PBEsol gives Ga_Zn (site 1 of 2) in HfAu5Zn4 (P4/mmm, no. 123) (substitution level 1/16) a D(E) averaged from about 0.4 eV below to about 0.4 eV above E_F of 0.379 states/eV per atom.

vdW-DF2 gives the (110) surface plane of BaSr3Cu2 (C2/m, no. 12) (film thickness 8.3 Å) a D(E) averaged from about 0.2 eV below to about 0.2 eV above E_F of 0.895 states/eV per atom.